Ca3ZnO4 in P4/mmm by r²SCAN → volume 12.8 Å³ per atom
Y3GeSe2 in Immm by linear response in r2SCAN → electron-phonon coupling λ in r2SCAN 0.23
monoclinic Fe2Y2Si2B in C2/m by r²SCAN → volume 16.0 Å³ per atom
monoclinic Al2GaNa4Si3O12I in Cc by HSE06 → calculated band gap 5.31 eV